Simulation summary

[PBEsol] tetragonal Fe3Ni12Zn (space group No. 123): mean spin polarisation of a current that phonons alone scatter = 88 %, largest spin polarisation along any direction of a current that phonons alone scatter = 88 %, size of the mean spin polarisation of a current that phonons alone scatter = 88 %, phonon-limited resistivity at 300 K along the best direction = 3.40 μΩ cm
[r2SCAN, Reuss's bound at 300 K] D023-ZrGa3: Reuss bulk modulus at 300 K by r2SCAN = 101.4 GPa
[HSE06+D3] monoclinic Sb4Te3Se3 (space group No. 8): calculated least direct gap = 0.19 eV, density = 6.59 g/cm³, energy above competing phases = 5 meV/atom
[r2SCAN+rVV10] triclinic Ag2HgSiTe3Se (space group No. 1): volume = 28.9 Å³/atom
[r2SCAN] monoclinic Ca2ScRuO6 (space group No. 14), (10-1) surface plane: surface energy = 1.46 J/m2
[r2SCAN] monoclinic niobium diarsenide (space group No. 12), (40-1) surface plane: work function = 4.98 eV
[DD-RSH-CAM with spin-orbit coupling] trigonal BTGS (space group No. 150): calculated excess of the least direct gap over the band gap by DD-RSH-CAM = 0.11 eV
[HSE06] tetragonal Pb4SnS5 (space group No. 139): magnetic moment = 0.00 μB/atom
[r2SCAN] monoclinic Sc5Al3 (space group No. 12), (010) surface plane: surface energy = 1.36 J/m2
[r2SCAN] tetragonal double perovskite Sr2CaWO6, (101) surface plane (remark: perhaps lowered by a distortion): surface energy = 1.15 J/m2
[r2SCAN] ReIr (space group P-6m2): formation energy = -0.21 eV/atom
[Boltzmann equation in r2SCAN] cubic LiGaSi (space group No. 216): share of the lattice thermal conductivity that is tunnelling between modes at 300 K by the Boltzmann equation in r2SCAN = 0.95 %, ratio of the best direction's lattice thermal conductivity to the worst's at 300 K by the Boltzmann equation in r2SCAN = 1.00, lattice thermal conductivity in its worst direction at 300 K by the Boltzmann equation in r2SCAN = 12.06 W/(m K), mean width of the phonons, as a share of their frequency, at 300 K by the Boltzmann equation in r2SCAN = 1.94 %, mean lattice thermal conductivity at 300 K by the Boltzmann equation in r2SCAN = 12.06 W/(m K)
[r2SCAN] orthorhombic Tb3OsB7 (space group No. 63): volume = 11.8 Å³/atom
[r2SCAN] Ca3Ge2O7 (space group Cmc21): shear modulus = 88 GPa, Young's modulus = 224 GPa
[Boltzmann equation in r2SCAN+U, with Nb's mass set to 180.9] triclinic NiNbO3 (space group No. 2), temperature: 300, mass of: Nb, mass: 180.9: mean width of the phonons, as a share of their frequency, at 300 K by the Boltzmann equation in r2SCAN+U, with one element's mass changed = 2.01 %, share of the lattice thermal conductivity that is tunnelling between modes at 300 K by the Boltzmann equation in r2SCAN+U, with one element's mass changed = 2.95 %, share of the heat-carrying phonons' scattering that is by four-phonon collisions at 300 K by the Boltzmann equation in r2SCAN+U, with one element's mass changed = 3.7 %, free path beyond which half of the heat is carried at 300 K by the Boltzmann equation in r2SCAN+U, with one element's mass changed = 64.7 nm
[r2SCAN] rhombohedral Ho2MgFe3 (space group No. 166): bulk modulus = 71 GPa
[r2SCAN] hexagonal W5Si3N (space group No. 193): root-mean-square Fermi velocity = 3.35 10⁵ m/s, plasma frequency along a = 3.21 eV, plasma frequency along b = 3.21 eV, plasma frequency along c = 4.41 eV
[PBEsol] monoclinic Ca2CoTaO6 (space group No. 11): volume = 11.0 Å³/atom
[HSEsol] hexagonal SrSn3O4 (space group No. 190): magnetic moment = 0.00 μB/atom
[PBEsol, with HSE06's band energies] hexagonal silver aluminate (space group No. 194): acoustic phonons' share of the electrons' resistance, to the nearest 5% = 25 %, momentum relaxation time of electrons = 36 fs, electron mobility from full matrix elements, along the best axis = 220 cm²/(V s), size of the Seebeck coefficient with 10¹⁸ electrons per cm³, by that model = 390 μV/K, electrons' density-of-states mass on HSE06's bands = 0.64 mₑ, electron mobility in the basal plane, where the crystal is tetragonal, trigonal or hexagonal = 71 cm²/(V s)
[AMSET without the carriers' screening of phonons (r2SCAN's bands fitted to HSE06's, with spin-orbit coupling)] rhombohedral ScVNi2Sn2 (space group No. 160): share of polar phonons in the pure crystal's scattering of holes at 600 K = 84 %, ratio of the best axis's peak power factor with holes at 600 K by AMSET to the worst axis's at that doping = 3.3, peak power factor with holes at 600 K by AMSET along the best axis = 83.4 μW/(cm K²), conductivity with 10¹⁹ holes per cm³ at 600 K by AMSET = 32 S/cm, mobility with 10¹⁹ holes per cm³ at 600 K by AMSET = 19 cm²/(V s)
[r2SCAN] orthorhombic La3AlO6 (space group No. 36): lattice thermal conductivity in its best direction at 300 K by the Boltzmann equation in r2SCAN = 3.81 W/(m K)
[r2SCAN] tetragonal BaAuSn3 (space group No. 107), (103) surface plane: surface energy = 0.57 J/m2
[r2SCAN+rVV10] tetragonal Ga4SnSb2S (space group No. 121): density = 5.27 g/cm³, energy above competing phases = 69 meV/atom, cohesive energy = 3.26 eV/atom
[r2SCAN] rhombohedral Mn3Ge2 (space group No. 166), (01-12) surface plane: surface energy = 1.17 J/m2
[r2SCAN+rVV10] cubic Li4Mg3Bi (space group No. 229): formation energy = -0.20 eV/atom
[r2SCAN+rVV10] tetragonal CuInGeSe4 (space group No. 82): lowest optical vibration at Γ = 65 cm⁻¹, top vibration frequency = 281.9 cm⁻¹
[r2SCAN] tetragonal AuInSe2 (space group No. 121), gap: G0W0, wavelength: 248, thickness: 500: calculated Kane energy of the transition across the least direct gap = 2.47 eV
[r2SCAN] face-centered cubic iridium: density = 22.48 g/cm³, energy above competing phases = -2 meV/atom, cohesive energy = 7.10 eV/atom, states at Fermi level = 0.87 per eV per atom [measured: density 22420 kg/m³ (fcc, 290 K), cohesive energy 6.94 eV per atom (0 K)]
[PBEsol] V3Al2O (space group P4132), temperature: 300 (remark: without scattering by electrons; metallic, and in good metals electrons carry most of the heat; the lattice part leaves out scattering by electrons, so may be too high): lattice thermal conductivity in its best direction at 300 K by the Boltzmann equation in PBEsol = 4.25 W/(m K), mean lattice thermal conductivity with one isotope of each element at 300 K by the Boltzmann equation in PBEsol = 4.25 W/(m K), lattice thermal conductivity along a at 300 K by the Boltzmann equation in PBEsol = 4.25 W/(m K), lattice thermal conductivity along b at 300 K by the Boltzmann equation in PBEsol = 4.25 W/(m K), lattice thermal conductivity along c at 300 K by the Boltzmann equation in PBEsol = 4.25 W/(m K)
[PBEsol with the coupling to phonons] orthorhombic YRuB2 (space group No. 62): Sommerfeld coefficient γ = 13.49 mJ/(mol K²)
[r2SCAN] cubic InNbO3 (space group No. 227), (311) surface plane: surface energy = 0.78 J/m2